{"compound": "an isolated pair of neutral C and Ne atoms", "system": "lowest electronic state found, classical scattering by the repulsive part of the potential, by centre-of-mass energy", "method": "scalar-relativistic ωB97M-V", "remark": "not checked against measurements", "transport cross section at 100 eV [Å²]": 1.35, "transport cross section at 300 eV [Å²]": 0.719, "transport cross section at 1000 eV [Å²]": 0.288, "transport cross section at 3000 eV [Å²]": 0.0954}
{"compound": "pair of neutral Ne and Se atoms in vacuum", "system": "lowest electronic state found, classical scattering by the repulsive part of the potential, by centre-of-mass energy", "method": "scalar-relativistic LDA", "remark": "not checked against measurements", "transport cross section at 100 eV [Å²]": 2.73, "transport cross section at 300 eV [Å²]": 1.66, "transport cross section at 1000 eV [Å²]": 0.804, "transport cross section at 3000 eV [Å²]": 0.364}
{"compound": "pair of neutral Be and Pb atoms in vacuum", "system": "lowest electronic state found, classical scattering by the repulsive part of the potential, by centre-of-mass energy", "method": "scalar-relativistic LDA", "remark": "not checked against measurements", "transport cross section at 100 eV [Å²]": 2.72, "transport cross section at 300 eV [Å²]": 1.52, "transport cross section at 1000 eV [Å²]": 0.695, "transport cross section at 3000 eV [Å²]": 0.303}
{"compound": "an isolated pair of neutral Cl and I atoms", "system": "lowest electronic state found, classical scattering by the repulsive part of the potential, by centre-of-mass energy", "method": "scalar-relativistic r2SCAN", "remark": "not checked against measurements", "transport cross section at 100 eV [Å²]": 4.70, "transport cross section at 300 eV [Å²]": 2.81, "transport cross section at 1000 eV [Å²]": 1.40, "transport cross section at 3000 eV [Å²]": 0.672}
{"compound": "pair of neutral Fe and Ta atoms in vacuum", "system": "lowest electronic state found, classical scattering by the repulsive part of the potential, by centre-of-mass energy", "method": "scalar-relativistic r2SCAN", "remark": "not checked against measurements", "transport cross section at 100 eV [Å²]": 3.78, "transport cross section at 300 eV [Å²]": 2.55, "transport cross section at 1000 eV [Å²]": 1.52, "transport cross section at 3000 eV [Å²]": 0.845}
{"compound": "pair of neutral Cr and Kr atoms in vacuum", "system": "lowest electronic state found, classical scattering by the repulsive part of the potential, by centre-of-mass energy", "method": "scalar-relativistic r2SCAN", "remark": "not checked against measurements", "transport cross section at 100 eV [Å²]": 4.06, "transport cross section at 300 eV [Å²]": 2.45, "transport cross section at 1000 eV [Å²]": 1.28, "transport cross section at 3000 eV [Å²]": 0.626}
{"compound": "pair of neutral Br and Pb atoms in vacuum", "system": "lowest electronic state found, classical scattering by the repulsive part of the potential, by centre-of-mass energy", "method": "scalar-relativistic ωB97M-V", "remark": "not checked against measurements", "transport cross section at 100 eV [Å²]": 5.37, "transport cross section at 300 eV [Å²]": 3.43, "transport cross section at 1000 eV [Å²]": 1.96, "transport cross section at 3000 eV [Å²]": 1.07}
{"compound": "an isolated pair of neutral Si and Ru atoms", "system": "lowest electronic state found, classical scattering by the repulsive part of the potential, by centre-of-mass energy", "method": "scalar-relativistic ωB97M-V", "remark": "not checked against measurements", "transport cross section at 100 eV [Å²]": 3.59, "transport cross section at 300 eV [Å²]": 2.24, "transport cross section at 1000 eV [Å²]": 1.12, "transport cross section at 3000 eV [Å²]": 0.538}
{"compound": "pair of neutral Pd and La atoms in vacuum", "system": "lowest electronic state found, classical scattering by the repulsive part of the potential, by centre-of-mass energy", "method": "scalar-relativistic r2SCAN", "remark": "not checked against measurements", "transport cross section at 100 eV [Å²]": 5.05, "transport cross section at 300 eV [Å²]": 3.43, "transport cross section at 1000 eV [Å²]": 2.01, "transport cross section at 3000 eV [Å²]": 1.09}
{"compound": "pair of neutral Cl and Ge atoms in vacuum", "system": "lowest electronic state found, classical scattering by the repulsive part of the potential, by centre-of-mass energy", "method": "scalar-relativistic LDA", "remark": "not checked against measurements", "transport cross section at 100 eV [Å²]": 3.48, "transport cross section at 300 eV [Å²]": 2.01, "transport cross section at 1000 eV [Å²]": 1.03, "transport cross section at 3000 eV [Å²]": 0.493}
{"compound": "an isolated pair of neutral Zr and Ru atoms", "system": "lowest electronic state found, classical scattering by the repulsive part of the potential, by centre-of-mass energy", "method": "scalar-relativistic MP2", "remark": "not checked against measurements; less sure, as one determinant describes the pair poorly; far from CCSD(T), as second order isn't enough", "transport cross section at 100 eV [Å²]": 4.33, "transport cross section at 300 eV [Å²]": 2.96, "transport cross section at 1000 eV [Å²]": 1.74, "transport cross section at 3000 eV [Å²]": 0.916}
{"compound": "pair of neutral O and K atoms in vacuum", "system": "lowest electronic state found, classical scattering by the repulsive part of the potential, by centre-of-mass energy", "method": "scalar-relativistic MP2", "remark": "not checked against measurements", "transport cross section at 100 eV [Å²]": 2.08, "transport cross section at 300 eV [Å²]": 1.22, "transport cross section at 1000 eV [Å²]": 0.547, "transport cross section at 3000 eV [Å²]": 0.216}